Computed values

## TiP-type HfP (P63/mmc)
r²SCAN results
electron-phonon resistivity at 300 K: 28 μΩ·cm

## Ba1 Se4 Sn1 Sr1 (Ama2, No. 40)
r²SCAN results
remark: signs depend on the cell's orientation
second-harmonic generation coefficient d32: -23.2 pm/V
second-harmonic generation coefficient d31: 20.6 pm/V
second-harmonic generation coefficient d33: -8.31 pm/V

## Cu3AsS4 (Pmn21), holes
r2SCAN + spin-orbit coupling results
remark: The undoped crystal's own electrons and holes change the coefficient by 10 μV/K or more up to 10¹⁸ per cm³ at 300 K, up to 10²⁰ at 600 K and up to 10²⁰ at 900 K, and the second set's often at heavier doping and lower temperature too. Those values, of which some even have their sign reversed, hang on the gap, and on giving electrons and holes the same relaxation time. r2SCAN usually makes a gap too narrow. HSE06 gives these bands a gap of 0.94 eV
thermopower S with 1e+18 carriers/cm³ at 300 K: 222 uV/K
thermopower S with 1e+19 carriers/cm³ at 300 K: 324 uV/K
thermopower S with 1e+20 carriers/cm³ at 300 K: 168 uV/K
thermopower S with 1e+21 carriers/cm³ at 300 K: 66 uV/K

## BaTeO4 (barium tellurate) (P2_1/c, No. 14), at a temperature of 300 K
r²SCAN results
phonon frequency below which 50% of the heat is carried for a grain size of 100 nm: 55 cm-1
phonon frequency below which 90% of the heat is carried for a grain size of 100 nm: 330 cm-1

## Ba1 O12 Sr3 Zr4 (Pm, No. 6)
r²SCAN results
max. polar LO freq.: 791 cm-1

## In1 O12 P3 Zr2 (R-3c, No. 167)
r²SCAN results
computed bandgap: 4.4 eV

## Ga1 In1 Ir1 O6 (P-31c, No. 163)
r²SCAN results
remark: without LO-TO splitting
ω_max(Γ): 736 cm-1

## ZnInPS (R3m), electrons
HSE06 + spin-orbit coupling results
thermopower S with 1e+18 carriers/cm³ at 600 K: -352 uV/K
thermopower S with 1e+19 carriers/cm³ at 600 K: -169 uV/K
thermopower S with 1e+20 carriers/cm³ at 600 K: -54 uV/K

## SrP2O6 (P21/c), holes
HSE06 + spin-orbit coupling results
remark: The holes are so heavy that they may hop rather than move in bands, which the calculation assumes
thermopower S with 1e+18 carriers/cm³ at 600 K: 802 uV/K
thermopower S with 1e+19 carriers/cm³ at 600 K: 604 uV/K
thermopower S with 1e+20 carriers/cm³ at 600 K: 405 uV/K
thermopower S with 1e+21 carriers/cm³ at 600 K: 207 uV/K

## ZnAl2GeN4 (I-42m), at 300 K
r²SCAN results
a-axis lattice thermal conductivity of a single 100 nm grain: 28 W/mK
intragrain lattice thermal conductivity along b for a grain size of 100 nm: 28 W/mK
lattice thermal conductivity κ_L of an individual 100 nm crystallite along the c axis: 17 W/mK

## Cr1 O6 Sb1 Ti1 (P4_2nm, No. 102), at a temperature of 300 K
r2SCAN+U results
κ_ph: 22 W/mK
isotope-pure lattice thermal conductivity (LTC): 22 W/mK
lattice thermal conductivity at a grain size of 100 nm: 11 W/mK
phonon thermal diffusivity D_ph: 7.9 mm²/s
ρc_v: 2.78 MJ/(m³ K)
heat-capacity-weighted mean anharmonic linewidth relative to frequency (%): 1.0

## Co2 Se4 Zn1 (Fd-3m, No. 227), p-type conduction
HSE06 + spin-orbit coupling results
thermopower S with 1e+18 carriers/cm³ at 900 K: 195 uV/K
thermopower S with 1e+19 carriers/cm³ at 900 K: 443 uV/K
thermopower S with 1e+20 carriers/cm³ at 900 K: 264 uV/K
thermopower S with 1e+21 carriers/cm³ at 900 K: 100 uV/K

## M'-type ytterbium tantalate, at a temperature of 600 K
r²SCAN results
a-axis lattice thermal conductivity of a single 100 nm grain: 3.0 W/mK
intragrain lattice thermal conductivity along b for a grain size of 100 nm: 2.1 W/mK
lattice thermal conductivity κ_L of an individual 100 nm crystallite along the c axis: 3.1 W/mK

## zircon-type LuPO4 (I41/amd), at 600 K
r²SCAN results
third-order anharmonic force in classically sampled thermal configurations as a percent of the harmonic force: 18
100 × τ_4ph⁻¹/τ_total⁻¹ for heat-carrying modes: 9
percentage contribution of tunneling to thermal conductivity: 6

## TiPdGe (P-62m)
r²SCAN results
F_vib(50 K): 32 meV/atom
F_vib(100 K): 28 meV/atom
F_vib(200 K): 11 meV/atom
F_vib(298 K): -18 meV/atom
F_vib(600 K): -149 meV/atom
F_vib(1000 K): -381 meV/atom

## V2O5 (vanadium(V) oxide) (Cc, No. 9), n-type carriers
HSE06 + spin-orbit coupling results
thermopower S with 1e+18 carriers/cm³ at 600 K: -648 uV/K
thermopower S with 1e+19 carriers/cm³ at 600 K: -450 uV/K
thermopower S with 1e+20 carriers/cm³ at 600 K: -257 uV/K
thermopower S with 1e+21 carriers/cm³ at 600 K: -98 uV/K